Computed values

With r2SCAN+rVV10, we obtain for GeCl<sub>4</sub>(ads) on surface-fluorinated α-phase Al<sub>2</sub>O<sub>3</sub>(0001) with 15.3 bridging F per 100 Å² (associative (non-dissociative) adsorption at 0.73 nm⁻²) a d<sub>min</sub>(Cl_ads···F_surf), nonbonded of 3.22 Å and a largest adsorption-induced change in Ge-Cl bond length of 0.002 Å.